DFT results

monoclinic ZnHg2In3P3S3 (Cm) | WC (remark: doubtful: it includes the strain energy of another functional's geometry) | energy of mixing from HgInPS and ZnInPS in the R3m structure -5.972 meV/atom
monoclinic MgBrAt (C2/m) | DFT-LDA | theoretical band gap 2.5 eV
tetragonal La8GeSe7 (I4/mmm), neutral Ge(Se) (site 1 of 3), simulation box of 32 atoms | DFT (r2SCAN) | density of states within about 0.4 eV of the Fermi level 0.482 states/eV per atom
La2YRhPd2Sn3, (010) slab, approximately 13 Å in thickness, {10-10}-oriented with respect to the parent hexagonal axes | DFT (PBEsol) | theoretical band gap 0.0 eV
tetragonal Cd5STe4 (I-4m2), Se(S), 1/5 substitution | hybrid DFT (HSE06) | theoretical widest gap near the Fermi level 1.416 eV | theoretical gap between filled and empty levels 1.416 eV
orthorhombic SrGa2Al (Pnma), (001)-oriented surface, thickness t = 11.4 Å | hybrid DFT (HSE06) (remark: doubtful) | density of states within about 0.2 eV of the Fermi level 0.332 states/eV per atom
tetragonal Sr2Ir4CuSb3 (P-4m2) | TM | density of states within about 0.4 eV of the Fermi level 0.523 states/eV per atom
hexagonal LaCoZn (P-62m) | DFT (PBEsol) | lowest optical phonon at the zone centre (negative if imaginary) 63.83 cm⁻¹
cubic Ir2ZnGa (Fm-3m), Sn(Ga), 1/8 substitution | DFT (r2SCAN) (remark: doubtful) | density of states within about 0.4 eV of the Fermi level 0.246 states/eV per atom
Pd2AuBi (Fm-3m), (110) surface, 9.3 Å film | SCAN+rVV10 (remark: doubtful: it includes the strain energy of another functional's geometry) | surface energy 1.0 J/m2
AgSn2 (I4/mmm), Ga substituting for Sn, 1 in 18 | BEEF-vdW | density of states within about 0.4 eV of the Fermi level 0.393 states/eV per atom
tetragonal HfTi3Cu2 (P4mm), (110)-oriented surface, thickness t = 6.3 Å | r2SCAN+SOC | density of states within about 0.2 eV of the Fermi level 1.395 states/eV per atom